HSE06 + spin-orbit coupling run on Ge0.625Si0.375/Si heterojunction on a (110) Si substrate finished: electron barrier from the first layer into the second = -0.130 eV, hole barrier from the first layer into the second = 0.678 eV, calculated first layer's gap = 0.575 eV, calculated second layer's gap = 1.12 eV
r²SCAN+rVV10 with HSE06 band edges run on hexagonal MoTe2 (0001)/Ag2O3 (010) heterostructure finished: valence offset (film less substrate) = 0.853 eV, conduction offset (film less substrate) = 0.361 eV
r²SCAN run on monoclinic Zn2Sn2Sb3N (space group #5) finished: bulk modulus = 60 GPa
r²SCAN+rVV10 with HSE06 band edges run on TaC (100)/SnO2 (100) contact (remark: this method failed a lab check: a barrier's change between two metals on one substrate) finished: electron barrier = -0.524 eV, hole barrier = 3.38 eV